zinc-blende SiGe, W interstitial, ordered alloy, total magnetic moment 1 μB for q = +1 and 0 μB for q = 0 | DFT-HSE06 (remark: such energies were too low in their lab check) | vertical optical emission energy, conduction band to defect, charge +1 before capture: 0.70 eV | vertical excitation energy from the defect level to the CBM, initial charge state 0: 0.88 eV | classical (Franck-Condon) emission energy for radiative hole capture at charge 0: 0.21 eV | vertical optical transition energy for hole ionization at q = +1: 0.39 eV
α-quartz SiO$_{2}$ in P3$_{2}$21, Re-on-Si substitution, total magnetic moment 1 μB for q = +2 and 2 μB for q = +1 | DFT-r2SCAN (remark: such energies were too low in their lab check) | vertical optical emission energy, conduction band to defect, charge +2 before capture: 4.46 eV | vertical optical transition energy for hole ionization at q = +2: 2.15 eV
diamond cubic Si, H-Au pair (H$_{i}$–Au$_{Si}$), total magnetic moment 2 μB for q = 0 and 1 μB for q = -1 | DD-r2SCAN (remark: the spin is unsure; such values missed their lab check) | vertical optical emission energy, conduction band to defect, charge 0 before capture: 0.36 eV | vertical excitation energy from the defect level to the CBM, initial charge state -1: 0.69 eV | classical (Franck-Condon) emission energy for radiative hole capture at charge -1: 0.45 eV | vertical optical transition energy for hole ionization at q = 0: 0.79 eV
wurtzite AlN in P63mc, C on N's site, net spin 0 μB at charge +5 and 1 μB at charge +4, in a metastable form at charge +4 | DFT-HSE06 (remark: it has rearranged away from the named sites; an unsure charge correction; such energies were too low in their lab check) | vertical optical emission energy, conduction band to defect, charge +5 before capture: 4.07 eV | vertical optical transition energy for hole ionization at q = +5: 1.52 eV